## InGaZnO₄ in the amorphous phase, In atom (bonded to 5 O; 2.97 Å from the defect) at interstitial H (charge -1; as a hydroxyl; nearest metals Zn at 2.6 Å, Ga at 2.7 Å, In at 2.7 Å, Zn at 2.8 Å and Ga at 2.8 Å)
LAK on r²SCAN geometries results
remark: such values missed their lab check, which had only other elements; a learned potential made the glass; metals trap two of the electrons, and in HSE06 such forms are almost never as stable as charge +1
C_Q(¹¹⁵In): -138 MHz

## In-Ga-Zn oxide (amorphous, 10:1:1 metal atomic ratio), In atom (bonded to 6 O at 2.10 to 2.59 Å), sample 2, generated by quenching, no defect introduced
LAK on r²SCAN geometries results
remark: such values missed their lab check, which had only other elements; a learned potential made the glass
C_Q(¹¹⁵In): -243 MHz

## In-Ga-Zn oxide (amorphous, 3:1:1 metal atomic ratio), In atom (with a share of the trapped electrons; neighbours O at 2.11, 2.24, 2.27 and 2.31 Å; nearest metal In at 2.85 Å; 1.9 Å from the defect) at an O vacancy (charge 0; the missing O was bonded to 4 In; nearest metals In at 1.9 Å, In at 2.0 Å, In at 2.6 Å, In at 2.6 Å and In at 3.6 Å)
LAK on r²SCAN geometries results
remark: such values missed their lab check, which had only other elements; a learned potential made the glass
C_Q(¹¹⁵In): 225 MHz
asymmetry parameter η of the electric field gradient tensor: 0.74